formula & space group & system & theory & result \\
\hline
LiBeP & P4/nmm & V on Li's site, in the growth that favours it most & r2SCAN with HSE06 band edges & E_form at the VBM (q = +2) 0.82 eV; E_form at the VBM (q = +1) 0.44 eV; E_form at the VBM (q = 0) 1.58 eV; E_form at the VBM (q = -1) 3.70 eV \\
beta-HgS & F-43m & Cl on S's site, in the growth that favours it most & r2SCAN+rVV10 with HSE06 band edges & E_form at the VBM (q = +1) -0.44 eV; E_form at the VBM (q = 0) -0.05 eV \\